First-principles data

BiSb5Se2Te7 (space group Cm), sheet, 2 layers by r2SCAN+rVV10 (remark: doubtful) → EA 4.60 eV